- SiH2 on an a-Al2O3 surface with an OH density of 7.2 nm⁻², coverage 0.90 per nm², intact: ωB97M-V//r2SCAN+rVV10 (remark: not checked against measurements; one small patch, and a learned potential made the glass; the surface is metastable, as it has a lower form; at best metastable, as a reacted form is lower in r2SCAN+rVV10; a bond of the surface opens) ΔE_ads (negative means binding) -2.06 eV
- silanol-terminated SiO2(101) in the α-cristobalite structure, αOH = 4.9 OH/nm² (single silanols only), reaction O-SiH2(NEt2)* → O-SiH3* + EtN=CHMe (β-hydride elimination; following O-H* + SiH2(NEt2)2 → O-SiH2(NEt2)* + HNEt2; the grafted Si is bonded to one O of the surface), 1.63 nm² cell: transition-state theory on rev-vdW-DF2//r2SCAN+rVV10 (remark: not checked against measurements; a lower path may exist) common logarithm of the reaction rate constant over the barrier (s⁻¹) at T = 100 °C -20.7, common logarithm of the reaction rate constant over the barrier (s⁻¹) at T = 200 °C -13.7, common logarithm of the reaction rate constant over the barrier (s⁻¹) at T = 300 °C -9.1, common logarithm of the reaction rate constant over the barrier (s⁻¹) at T = 400 °C -5.8
- Si3N4(0001) (β phase, starting termination 6.0 F/nm² and 6.0 NH/nm², then N → 3 F at 0.7 sites/nm²), 1.50 nm² cell: r2SCAN+rVV10 (remark: a rebuilt layer, which a real surface needn't reach) q_F from Bader charge analysis, averaged over added F with 1 Si in the first coordination shell -0.86 e, d_F-Si (avg.), added F bound to 1 Si 1.575 Å
- Si(100) 2×1 with both atoms of every dimer bearing one Cl, etch step (*Si)2SiCl2 + H(g) → (*Si)SiHCl2 + *Si• (H• breaking the Si-Si back bond; once the site has reacted with 1 Cl2), 1.18 nm² cell: r2SCAN+rVV10 (remark: not checked against measurements; includes the strain of a crowded layer) E_ads of the reactant prior to reaction (more negative = stronger binding) -0.07 eV, ΔE_rxn (separated reactants → product) -2.39 eV
- cubic diindium trioxide, pair made of a vacant indium site and a gallium dopant on an indium site, charge -3, on the In site with 6 O at 2.18 Å and the In site with 6 O at 2.13 to 2.23 Å: r²SCAN (remark: such values missed their lab check) initial-state O 1s BE shift vs. pristine bulk (one atom, 1.2 Å from defect center) -1.84 eV, initial-state O 1s core-level binding-energy shift relative to the perfect crystal, averaged over 2 atoms 2.5 Å from the defect center -0.94 eV, initial-state O 1s BE shift vs. pristine bulk (one atom, 2.9 Å from defect center) -1.86 eV, initial-state O 1s BE shift vs. pristine bulk (one atom at 3.1 Å from the defect center, lower-valued of 2 distinct environments there) -1.85 eV, initial-state ΔEB(O 1s) w.r.t. perfect crystal (one atom at r = 3.1 Å from defect center, higher-valued of 2 site types at this r) -1.16 eV, initial-state O 1s BE shift vs. pristine bulk (one atom, 3.2 Å from defect center) -1.84 eV
- the gas-phase dissociative electron attachment e⁻ + SnClI → SnI⁻ + Cl: B2GP-PLYP-D3(BJ)//ωB97X-D3(BJ) (remark: not checked against measurements) thermochemical threshold at 0 K 2.36 eV
- the reaction CH2C(O)CHNCH* → CH2C(O)CHNC* + H* on Cu(111): RPBE//rev-vdW-DF2 ETS − EIS, with the adsorbed reactant as initial state 1.03 eV
- In-Ga-Zn oxide (amorphous, 1:2:1 metal atomic ratio), In atom (with a share of the trapped electrons; neighbours O at 2.18, 2.22, 2.32 and 2.38 Å; nearest metal Zn at 2.67 Å; 1.62 Å from the defect) at an O vacancy holding one H (charge -1; as H on metal; the missing O was bonded to 3 Ga; nearest metals In at 1.6 Å, Zn at 1.7 Å, In at 2.6 Å, Ga at 2.7 Å and Zn at 3.9 Å): r²SCAN (remark: such values missed their lab check, which had only other elements; a learned potential made the glass; metals trap two of the electrons, and in HSE06 such forms are almost never as stable as charge +1) ¹¹⁵In NQCC (C_Q) -291 MHz, electric field gradient asymmetry parameter 0.43
- gaseous SiH2Br2, name: dibromosilane: ωB97X-D3(BJ) Si(center)–H(ligand) distance 1.471 Å, Si(center)–Br(ligand) distance 2.199 Å, bond angle ∠(Br–Si–Br) 110 degrees, bond angle ∠(Br–Si–H) 109 degrees, bond angle ∠(H–Si–H) 113 degrees
- +2 charged peroxide defect (self-trapped holes) in amorphous indium gallium zinc oxide (In:Ga:Zn = 1:1:2), Fermi level at the conduction band minimum, against the perfect film: HISS (remark: a learned potential made the glass; not checked against measurements, and a related check on crystals missed) standard deviation over sites at the top of the valence band of the formation energy (charge +2) 0.22 eV
- amorphous gallium-zinc oxide (5:1 Ga:Zn), Zn atom (neighbours O at 1.86, 1.98, 2.03 and 2.08 Å; nearest metal Ga at 2.67 Å; 4.87 Å from the defect) at an O vacancy holding one H (charge 0; as H on metal; the missing O was bonded to 3 Ga; nearest metals Ga at 1.6 Å, Ga at 1.8 Å, Ga at 2.0 Å, Ga at 3.5 Å and Ga at 3.5 Å): HSE06 on r2SCAN geometries (remark: a learned potential made the glass; the structure isn't a minimum in HSE06; this form is never the stable one in HSE06) spin-up minus spin-down s-electron count in the atomic PAW sphere 0.003 electrons, atomic p spin population (PAW sphere) 0.002 electrons, d-projected spin population within the atomic PAW sphere 0.001 electrons
- carbon (C) (space group Fd-3m), in shear on (110) along [1-10], other stresses relaxed: r²SCAN strain energy at 21% shear strain 380.3 meV/atom, strain energy at 24.5% shear strain 514.1 meV/atom, strain energy at 28% shear strain 664.6 meV/atom, strain energy at 31.5% shear strain 828.3 meV/atom, strain energy at 35% shear strain 1003.0 meV/atom, strain energy at 38.5% shear strain 1185.1 meV/atom
- the reaction CHNH2* → CHNH* + H* on Si/Ti-terminated Ti5Si3(0001): harmonic transition-state theory on rev-vdW-DF2 (remark: this method missed its lab check on barriers; the program warned about an electronic state) log10 k_fwd (s⁻¹) at 200 °C 2.2, log10 k_fwd (s⁻¹) at 300 °C 4.1, log10 k_fwd (s⁻¹) at 400 °C 5.4, log10 of the reverse rate coefficient in s⁻¹ per surface site at 300 °C, for unit coverages of the reacting species -12.0
- defect complex V_O + 2 F near the heterointerface of an amorphous Al2O3 film on amorphous InGaZn4O7, 6.4 Å into the amorphous InGaZn4O7 from interface 1: HSE (remark: one site in one model; a lower structure may be missing; not checked against measurements) total detachment energy of 2 F to free atoms, Fermi level at the valence band edge of amorphous InGaZn4O7 4.81 eV, −ΔE for the capture of 2 free F atoms, EF at midgap of a-InGaZn4O7 7.29 eV
- isolated system of one neutral nitrogen atom and one neutral rhenium atom, lowest electronic state found, spin-unrestricted: scalar-relativistic PBE0 (remark: unlike r2SCAN's) 2M_S at R = 1.3 Å 2, 2M_S at R = 1.4 Å 2, 2M_S at R = 1.5 Å 2
- clean Ru(0001), reaction CoCp(CO)2 → Co(C5H5)(CO)* + CO* (CoCp(CO)2 = dicarbonyl(cyclopentadienyl)cobalt) at a full inhibitor layer of aniline (bound by aniline → C6H6N* + ½ H2; 1.9 per nm²), 1.57 nm² cell, gas at 10 Pa: transition-state theory on rev-vdW-DF2//r2SCAN+rVV10 (remark: not checked against measurements; its electronic state is in doubt; with estimated vibrations) Arrhenius activation energy Ea with the adsorbed state as initial state, T = 250 °C 0.49 eV, log10 of the rate constant from the adsorbed state in s⁻¹ at 250 °C 8.4, log10 of the back-reaction rate constant in s⁻¹ at 250 °C 3.5, base-10 logarithm of the per-site forward rate in s⁻¹ at 250 °C, assuming no reverse reaction 4.2
- P substituting for Co at the Σ9 (221)[1-10] symmetric tilt grain boundary in fluorite CoSi2, one solute atom per 1.27 nm²: GGA-PBEsol (remark: not checked against measurements) Rice-Wang strengthening energy per solute atom (positive = strengthening, negative = embrittling), solute in its most stable site on either fracture surface -1.68 eV
- reaction MoO(PhEt)* → Mo(PhEt)* + O* on Mo(110), PhEt: ethylbenzene: harmonic transition-state theory on optB88-vdW//rev-vdW-DF2 (remark: the same calculation in rev-vdW-DF2 missed its lab check on barriers; the saddle has no imaginary mode on a rigid slab) log10 k_fwd (s⁻¹) at 200 °C 4.7, log10 k_fwd (s⁻¹) at 300 °C 6.2, log10 k_fwd (s⁻¹) at 400 °C 7.2, log10 of the reverse rate coefficient in s⁻¹ per surface site at 300 °C, for unit coverages of the reacting species 4.6
- zinc blende GaN doped with 16.7% Gd on the cation sites, stress-free, one quasi-random Ga40Gd8N48 cell: r2SCAN+rVV10 mean Bader charge on Ga atoms 1.62 e, mean Bader charge on Gd atoms 1.87 e, mean Bader charge on N atoms -1.67 e
- amorphous InGaZnO4 (a-InGaZnO4), Zn atom (bonded to 4 O at 1.94 to 2.07 Å), defect-free, quenched sample 6: r2SCAN with semicore states (remark: such values missed their lab check; a learned potential made the glass) nuclear quadrupole coupling constant C_Q of ⁶⁷Zn 41.9 MHz
- Rh (space group Fm-3m), cleavage through a sheet of Si on Rh sites in the (111) plane, 4.0 Si per nm² or 1 per 4 primitive cells of the plane, neutral cell, cut between atomic planes 2.19 Å apart: PBEsol on rescaled r2SCAN geometries (remark: not checked against measurements) change in the work of rigid separation from the pure host value, per silicon atom -0.42 eV, critical stress σc for rigid cleavage, estimated at the r²SCAN peak-stress opening 35.9 GPa, relative change in peak traction compared with the pure crystal, estimated at the r2SCAN peak opening -5.2 %
- monoclinic (P21/c) HfO2 with uncompensated vacancies on 3.12% of the O sites, clamped to the polar phase's (001) plane at -2% biaxial strain, in its own lowest orientation, Hf32O62 cell: r2SCAN+rVV10 mean Bader charge on Hf atoms 2.63 e, mean Bader charge on O atoms -1.36 e
- lithium metaniobate (LiNbO3) (space group R3c), LiNbO3-type structure, in tension along [2-1-10], other stresses relaxed: r²SCAN volume strain εV in tension at ε = 8.7% 6.3 %, volume strain εV in tension at ε = 10% 7.6 %, volume strain εV in tension at ε = 12.5% 10.1 %
- an O vacancy in amorphous In-Ga oxide (In:Ga = 3:1), mean over 3 sites with 1 In + 2 Ga around the O site: HSE (remark: a learned potential made the glass; probably too shallow; leaves out levels buried in the valence band; some of its traps are shallow in r2SCAN, and may ionise in a larger cell) filled KS defect level referenced to the conduction-band minimum, charge 0 -1.19 eV
- thermal Ir ALD process (precursor: 1-ethylcyclopentadienyl-1,3-cyclohexadieneiridium(I), reactants: O2 then CH3OH, substrate: Ir(111)), doses: 10 Pa for 2 s then 100 Pa for 10 s then 100 Pa for 10 s, with 5 s purges, chd: 1,3-cyclohexadiene: a mean-field microkinetic model on r2SCAN+rVV10//rev-vdW-DF2 (worse than guessing on published processes) (remark: this model missed its lab check; the model has no sink for the precursor's carbon, so any that stays limits growth; self-limited growth) net growth per cycle of iridium at a deposition temperature of 300 °C 0.45 atoms/nm²
- reaction SiCl* → Cl* + Si* on Si-terminated Mo5Si3(110): harmonic transition-state theory on RPBE//rev-vdW-DF2 (remark: the saddle is mainly another motion than the bond's breaking) log10 k_fwd (s⁻¹) at 200 °C 2.9, log10 k_fwd (s⁻¹) at 300 °C 4.6, log10 k_fwd (s⁻¹) at 400 °C 5.8, log10 of the reverse rate coefficient in s⁻¹ per surface site at 300 °C, for unit coverages of the reacting species 5.1
- wurtzite AlN with Ca on 8.33% of the cation sites and Zr on 8.33% of the cation sites, (0001) film at +3% biaxial strain, one quasi-random Al40Ca4Zr4N48 cell: r2SCAN+rVV10 mean Bader charge on Al atoms 2.49 e, mean Bader charge on Ca atoms 1.45 e, mean Bader charge on Zr atoms 2.31 e, mean Bader charge on N atoms -2.39 e
- bare TiN(100), reaction MoF6 → MoF6* (between the inhibitors) at a full inhibitor layer of butanal (bound by butanal → C4H7O* + ½ H2; 5.6 per nm²), 1.78 nm² cell: rev-vdW-DF2//r2SCAN+rVV10 (remark: not checked against measurements; the adsorbed precursor is ionized, so this holds only at about one per cell; the top may be a constrained point on the way into the layer) surface reaction barrier starting from the adsorbed state 0.80 eV
- (0001) face of hexagonal-phase La2O3 after hydroxylation, with OH at an areal density of 10.0 nm⁻², O atom (in CH3O3S; bonded to S, and to 2 La of the surface; accepting an H bond from O) of the adsorbed product of the step OH* + MeSO3H → O3SMe* + H2O, coverage 0.83 per nm²: HSE06 ΔSCF on r2SCAN+rVV10 geometries (remark: its lab check passed, but had no case like this; one of several forms of this termination; the surface is metastable, as it has a lower form; the product may have lower forms; a little less sure, as it converged slowly) O 1s core-electron binding energy (CEBE) from the adsorbate-free substrate's vacuum level on a scale anchored to one measured line 536.13 eV
- clean GaAs(001)-c(4×4)β, neutral Sn atom on Ga's site, 1.28 nm² cell: rev-vdW-DF2//r2SCAN+rVV10 (remark: r2SCAN+rVV10 missed its lab check) segregation energy from the ninth atomic layer to the third atomic layer (negative if favourable) -0.56 eV, segregation energy from the ninth atomic layer to the fifth atomic layer (negative if favourable) -0.24 eV, segregation energy from the ninth atomic layer to the seventh atomic layer (negative if favourable) -0.08 eV
- NiHg4 (space group Im-3m), r2SCAN structure: r2SCAN + Boltzmann transport with a constant mean free path (remark: this method missed its lab check) Hall carrier density at 295 K from the absolute value of the average Hall coefficient 0.887 ×10²² cm⁻³, Hall-effect mobility at 295 K per nm of carrier mean free path 2.84 cm² V⁻¹ s⁻¹
- zinc-blende boron monophosphide (space group F-43m), fluorine dopant on a phosphorus site, neutral, F relaxed off the site: GGA-PBEsol (remark: from a small supercell, whose images affect the defect strongly) interatomic distance between F and the closest of the boron atoms neighboring it or its unrelaxed position 1.46 Å, longitudinal spring constant between fluorine and its nearest boron atom among the neighbors of its relaxed and initial positions 12.5 eV/Å², length of each of the 2nd through 4th shortest F–B contacts, counting neighbors of F and of its unrelaxed position 2.41 Å, F–B stretching force constant for the 2nd to 4th nearest B among the neighbors of F and of its initial site -0.2 eV/Å²